{"formula": "Ba3GeO5", "sg": "P4/ncc, tetragonal", "xc": "r²SCAN", "number of electrons in occupied 5p states per Ba atom": 5.9, "occupied Ba 5p band centre relative to the VBM [eV]": -11.37, "number of electrons in occupied 4s states per Ge atom": 0.5, "occupied Ge 4s band centre relative to the VBM [eV]": -6.96, "number of electrons in occupied 4p states per Ge atom": 1.0, "occupied Ge 4p band centre relative to the VBM [eV]": -4.23}
{"formula": "LaZn2Al6", "sg": "P4/mmm", "xc": "r²SCAN", "number of electrons in occupied 3p states per Al atom": 2.2, "band center ε_3p − EF of occupied Al states [eV]": -3.97}
{"formula": "Sc6PtGe2Se3", "sg": "C2/m, monoclinic", "xc": "r²SCAN", "number of electrons in occupied 4p states per Ge atom": 3.4, "band center ε_4p − EF of occupied Ge states [eV]": -1.91, "number of electrons in occupied 4p states per Se atom": 4.8, "band center ε_4p − EF of occupied Se states [eV]": -4.38}
{"formula": "C14H20N2NiO8S2", "sg": "P-1, triclinic", "xc": "r2SCAN+rVV10", "number of electrons in occupied 2p states per N atom": 3.6, "occupied N 2p band centre relative to the VBM [eV]": -5.22, "number of electrons in occupied 1s states per H atom": 0.5, "occupied H 1s band centre relative to the VBM [eV]": -6.93, "number of electrons in occupied 3d states per Ni atom": 8.3, "occupied Ni 3d band centre relative to the VBM [eV]": -1.44}
{"formula": "TaNbRhPt", "sg": "Pmmm, orthorhombic", "xc": "r²SCAN", "number of electrons in occupied 5d states per Pt atom": 8.8, "band center ε_5d − EF of occupied Pt states [eV]": -4.25}
{"formula": "TaRh4In3", "sg": "P4/mmm", "xc": "r²SCAN", "number of electrons in occupied 5p states per In atom": 2.0, "band center ε_5p − EF of occupied In states [eV]": -4.16}
{"formula": "CaLaNi4In2", "sg": "Pmm2, orthorhombic", "xc": "r²SCAN", "number of electrons in occupied 5d states per La atom": 2.5, "band center ε_5d − EF of occupied La states [eV]": -2.51, "number of electrons in occupied 4f states per La atom": 0.2, "band center ε_4f − EF of occupied La states [eV]": -1.64, "number of electrons in occupied 3d states per Ni atom": 8.9, "band center ε_3d − EF of occupied Ni states [eV]": -1.67}
{"formula": "Tl2SnTe3", "sg": "Pnma, orthorhombic", "xc": "r2SCAN+rVV10", "number of electrons in occupied 5s states per Te atom": 1.8, "occupied Te 5s band centre relative to the VBM [eV]": -10.77, "number of electrons in occupied 5p states per Te atom": 4.3, "occupied Te 5p band centre relative to the VBM [eV]": -2.17}
{"formula": "C5H6NO7V3", "sg": "P21, monoclinic", "xc": "r2SCAN+rVV10", "number of electrons in occupied 2p states per C atom": 2.6, "occupied C 2p band centre relative to the VBM [eV]": -6.23, "number of electrons in occupied 2p states per O atom": 4.8, "occupied O 2p band centre relative to the VBM [eV]": -4.46}
{"formula": "Sr7Ru4O19", "sg": "C2/m", "xc": "r²SCAN", "number of electrons in occupied 4d states per Ru atom": 5.4, "band center ε_4d − EF of occupied Ru states [eV]": -5.12, "number of electrons in occupied 2p states per O atom": 4.9, "band center ε_2p − EF of occupied O states [eV]": -2.99}
{"formula": "Rb5GaBr6", "sg": "C2/m, monoclinic", "xc": "r2SCAN+rVV10", "number of electrons in occupied 4p states per Rb atom": 6.0, "occupied Rb 4p band centre relative to the VBM [eV]": -9.61, "number of electrons in occupied 4s states per Ga atom": 1.9, "occupied Ga 4s band centre relative to the VBM [eV]": -2.74, "number of electrons in occupied 4p states per Ga atom": 0.9, "number of electrons in occupied 4p states per Br atom": 5.7}
{"formula": "K2NdP5O15", "sg": "Cc, monoclinic", "xc": "r²SCAN", "number of electrons in occupied 3p states per K atom": 6.0, "occupied K 3p band centre relative to the VBM [eV]": -10.81, "number of electrons in occupied 5d states per Nd atom": 1.1, "occupied Nd 5d band centre relative to the VBM [eV]": -3.65, "number of electrons in occupied 3p states per P atom": 1.1, "occupied P 3p band centre relative to the VBM [eV]": -5.56}
{"formula": "Pt3Pb2Se2", "sg": "Cmcm, orthorhombic", "xc": "r²SCAN", "number of electrons in occupied 5d states per Pt atom": 8.9, "band center ε_5d − EF of occupied Pt states [eV]": -3.15, "number of electrons in occupied 6s states per Pb atom": 1.9, "band center ε_6s − EF of occupied Pb states [eV]": -8.27, "number of electrons in occupied 6p states per Pb atom": 2.0, "band center ε_6p − EF of occupied Pb states [eV]": -3.47}
{"formula": "YPd3Sn2", "sg": "P63/mmc, hexagonal", "xc": "r²SCAN", "number of electrons in occupied 4d states per Y atom": 2.0, "band center ε_4d − EF of occupied Y states [eV]": -2.64, "number of electrons in occupied 4d states per Pd atom": 9.3, "band center ε_4d − EF of occupied Pd states [eV]": -3.45, "number of electrons in occupied 5s states per Sn atom": 1.4, "band center ε_5s − EF of occupied Sn states [eV]": -7.98}
{"formula": "La12Co6Sb", "sg": "Im-3, cubic", "xc": "r²SCAN", "number of electrons in occupied 5d states per La atom": 2.3, "band center ε_5d − EF of occupied La states [eV]": -1.59, "number of electrons in occupied 4f states per La atom": 0.2, "band center ε_4f − EF of occupied La states [eV]": -1.27, "number of electrons in occupied 3d states per Co atom": 7.9, "band center ε_3d − EF of occupied Co states [eV]": -1.72}
{"formula": "Cu5AgAl6", "sg": "P2/m", "xc": "r²SCAN", "number of electrons in occupied 3d states per Cu atom": 9.7, "band center ε_3d − EF of occupied Cu states [eV]": -4.29, "number of electrons in occupied 4d states per Ag atom": 9.7, "band center ε_4d − EF of occupied Ag states [eV]": -6.89, "number of electrons in occupied 3p states per Al atom": 2.6, "band center ε_3p − EF of occupied Al states [eV]": -4.72}
{"formula": "ordered Ba3Sb0.5AsP0.5", "sg": "P21/c, monoclinic", "xc": "r2SCAN+rVV10", "number of electrons in occupied 5p states per Ba atom": 6.0, "occupied Ba 5p band centre relative to the VBM [eV]": -13.16, "number of electrons in occupied 5s states per Sb atom": 1.8, "occupied Sb 5s band centre relative to the VBM [eV]": -7.46, "number of electrons in occupied 5p states per Sb atom": 5.0, "occupied Sb 5p band centre relative to the VBM [eV]": -0.66}
{"formula": "LaBN2", "sg": "P-1", "xc": "r²SCAN", "number of electrons in occupied 5d states per La atom": 1.3, "occupied La 5d band centre relative to the VBM [eV]": -2.34, "number of electrons in occupied 4f states per La atom": 0.2, "occupied La 4f band centre relative to the VBM [eV]": -1.43, "number of electrons in occupied 2p states per B atom": 1.2, "occupied B 2p band centre relative to the VBM [eV]": -4.10}
{"formula": "VMnRu2", "sg": "P4/mmm", "xc": "r²SCAN", "number of electrons in occupied 3d states per V atom": 3.8, "band center ε_3d − EF of occupied V states [eV]": -2.76, "number of electrons in occupied 3d states per Mn atom": 5.5, "band center ε_3d − EF of occupied Mn states [eV]": -3.05, "number of electrons in occupied 4d states per Ru atom": 7.4, "band center ε_4d − EF of occupied Ru states [eV]": -3.15}
{"formula": "Sr4Pd2In3", "sg": "C2/m, monoclinic", "xc": "r²SCAN", "number of electrons in occupied 4d states per Pd atom": 9.5, "band center ε_4d − EF of occupied Pd states [eV]": -3.04, "number of electrons in occupied 5s states per In atom": 1.5, "band center ε_5s − EF of occupied In states [eV]": -5.35, "number of electrons in occupied 5p states per In atom": 2.7, "band center ε_5p − EF of occupied In states [eV]": -1.84}
{"formula": "Ag2AlGeTe4", "sg": "Pmn21, orthorhombic", "xc": "r2SCAN+rVV10", "number of electrons in occupied 4d states per Ag atom": 9.9, "band center ε_4d − EF of occupied Ag states [eV]": -4.33, "number of electrons in occupied 3p states per Al atom": 1.9, "number of electrons in occupied 4s states per Ge atom": 1.7, "band center ε_4s − EF of occupied Ge states [eV]": -8.48, "number of electrons in occupied 4p states per Ge atom": 2.2}
{"formula": "Sc6NiAl2", "sg": "P-62m, hexagonal", "xc": "r²SCAN", "number of electrons in occupied 3d states per Sc atom": 1.8, "band center ε_3d − EF of occupied Sc states [eV]": -1.27, "number of electrons in occupied 3d states per Ni atom": 8.8, "band center ε_3d − EF of occupied Ni states [eV]": -2.24, "number of electrons in occupied 3p states per Al atom": 2.8, "band center ε_3p − EF of occupied Al states [eV]": -1.77}
{"formula": "Ca2InAl", "sg": "P4/mmm", "xc": "r²SCAN", "number of electrons in occupied 5s states per In atom": 1.6, "band center ε_5s − EF of occupied In states [eV]": -5.38, "number of electrons in occupied 5p states per In atom": 2.8, "band center ε_5p − EF of occupied In states [eV]": -1.64, "number of electrons in occupied 3p states per Al atom": 2.7, "band center ε_3p − EF of occupied Al states [eV]": -1.50}
{"formula": "FeTi4(PO4)6", "sg": "C2, monoclinic", "xc": "r2SCAN+U", "number of electrons in occupied 2p states per O atom": 5.0, "occupied O 2p band centre relative to the VBM [eV]": -3.82}